Computed values

DFT-r2SCAN gives Ag$_2$RuLa$_8$N (P-1) a mean Bader charge (La) of 0.85 e, a mean Bader charge (Ru) of -2.15 e, a mean Bader charge (Ag) of -1.41 e and a mean Bader charge (N) of -1.79 e.